DFT results

Compound, Space group, System, Theory, Remark, CBM depth below vacuum [eV], lab value
mercuric selenide, "P3_221, No. 154", "(10-10) facet, 4.9-Å-thick slab", DFT-PBEsol, -, 4.4, -
Ba2S3, "I4_1md, No. 109", "(110) facet, 8.3-Å-thick slab", DFT (LDA), -, 2.6, -
germanium monotelluride, -, isolated sheet, PBE0@PBE, -, 2.9, -
ordered CrI0.5ClBr1.5, -, isolated sheet, DFT-r2SCAN, doubtful, 4.9, -
indium gallium zinc oxide, "R3m, No. 160", "(11-20) facet, 8.4-Å-thick slab", DFT-PBEsol, -, 5.0, -
Mg2ZnSi3N6, "Cm, No. 8", "(010) facet, 13.8-Å-thick slab", DFT-r2SCAN, -, 3.0, -
In4Ga2Se5S, -, "point defect Va_Se^{×} (site 4 of 5) in a sheet, supercell size: 36 atoms", DFT-PBE, doubtful, 4.7, -
Bi4Sb2STe8, C2/m, "sheet, 1 layer", r²SCAN+rVV10, -, 4.4, -
molybdenum(IV) selenide, -, isolated sheet, DFT-PBE, -, 3.7, -
indium(III) antimonide, -, "(110) surface slab, about 11 Å thick, with arsenic in place of the outermost antimony", DFT-r2SCAN, -, 4.1, -
ordered NbAs0.5P0.5, "Imm2, No. 44", "(010) facet, 3.4-Å-thick slab", DFT-PBE, -, 4.8, -
Bi2BrI5, Cm, "sheet, 4 layers", PBEsol+D3(BJ), doubtful, 4.4, -
ZnCl2, Pna21, "(010) surface, 11.7 Å film", HSE06@PBE, -, 3.5, -
elemental silicon-I, -, "(111) facet, 9.4 Å slab, dangling bonds saturated with H", rSCAN, -, 3.7, -
zinc-blende gallium(III) antimonide, "F-43m, No. 216", "(110) facet, 8.6-Å-thick slab", LAK, -, 3.9, "electron affinity 4.06 eV (single crystal, (110) face, photoelectric threshold minus gap)"
SiGe, Pnma, "(100) surface, 13.1 Å film, hydrogen-capped", DFT-r2SCAN, -, 3.7, -
zirconium(IV) sulfide, "P2_1/c, No. 14", "(001) facet, 12.4-Å-thick slab", DFT-PBEsol, -, 4.5, -
LaSi2NbO8, "I-4m2, No. 119", "(100) facet, 10.3-Å-thick slab", DFT-PBEsol, -, 4.4, -
AlInGa4P4As2, Cm, "(010) surface, 17.8 Å film", DFT-PBEsol, -, 4.4, -
YScO3, P21/m, "(010) surface, 7.5 Å film", DFT-HSE06, -, 1.2, -
cubic indium(III) nitride, -, "(110) facet, 3.6-Å-thick slab", DFT-PBE, -, 4.3, InN (P63mc): electron affinity 5.8 eV
high-temperature clinoenstatite (MgSiO3), C2/c, "(001) surface, 4.9 Å film", DFT-PBEsol, -, 2.4, -
PAsO4, "Pnma, No. 62", "isolated sheet, layer count 2", r²SCAN+D3(BJ), -, 4.4, -
ordered W0.5Mo0.5Te0.5S1.5, -, isolated sheet, DFT-PBEsol, doubtful, 4.7, -
ordered W0.5Mo0.5S2, "C2/m, No. 12", "isolated sheet, 1L nanosheet", DFT (LDA), -, 4.3, -
ordered Bi2S1.5Te1.5, "C2/m, No. 12", "isolated sheet, 1L nanosheet", PBE+D3(BJ), -, 4.7, -
WSiO4, "I4_1md, No. 109", "(110) facet, 4.3-Å-thick slab", DFT-PBE, -, 5.1, -
Al2NP, "P3m1, No. 156", "(11-20) facet, 3.5-Å-thick slab", PBE+D3, -, 3.1, -
AgCuAl2O4, "P-6m2, No. 187", "(11-20) facet, 7.3-Å-thick slab", vdW-DF-cx, -, 3.7, -
K2HgO2, I4/mmm, "(100) surface, 7.8 Å film", HSE06@PBE, -, 1.3, -
LaY2LuO6, "P3m1, No. 156", "(11-20) facet, 3.7-Å-thick slab", DFT-r2SCAN, -, 1.4, -
C2Si, "P3m1, No. 156", "(11-20) facet, 5.9-Å-thick slab", DFT-r2SCAN, -, 4.6, -